Calculated properties

## ordered Sn0.125Ge0.875Se0.375Te0.625 (Pm)
r²SCAN results
calculated largest Eg near the Fermi energy: 0.256 eV
calculated occupied-unoccupied gap: 0.256 eV

## Y3NO3 (R-3m)
HSE06 results
calculated largest Eg near the Fermi energy: 3.341 eV
calculated occupied-unoccupied gap: 3.341 eV